Calculated properties

rutile GeO2 (P42/mnm), As on Ge's site next to a vacancy of Ge, charge -2, spin 1/2, about C1 symmetry, nucleus: Ge with 6 O at 1.87 to 1.92 Å, 1.92 Å from the atom with the most spin
functional: hybrid DFT (HSE06)
remark: the isotropic part lacks core polarization
isotropic ⁷³Ge hyperfine coupling a: 11.1 MHz
axial ⁷³Ge hyperfine coupling b (A∥ = a + 2b): 0.28 MHz

diamond-cubic Ge (Fd-3m), Ta on Ge's site, at the measured lattice, charge -1, spin 1, about Td symmetry, nucleus: Ge with 4 Ge at 2.44 to 2.45 Å, 4.03 Å from the atom with the most spin, mean of 12 alike
functional: PBEsol on HSE06 geometries
remark: the isotropic part lacks core polarization
isotropic ⁷³Ge hyperfine coupling a: -12.9 MHz
axial ⁷³Ge hyperfine coupling b (A∥ = a + 2b): -0.27 MHz